Simulation summary

## 2H-AlN, Hf–vacancy complex (Hf_{Al}–v_{N}), charge +1, spin 1/2, about Cs symmetry, nucleus: N with 4 Al at 1.86 to 1.91 Å, 4.23 Å from the atom with the most spin, mean of 2 alike
PBEsol on HSE06 geometries results
¹⁴N isotropic hyperfine coupling constant: 2.48 MHz
dipolar hyperfine coupling T of ¹⁴N (A∥ = A_iso + 2T): 0.50 MHz
C_Q(¹⁴N): 0.27 MHz
spin density integrated over the atom's Voronoi cell: 0.010 electrons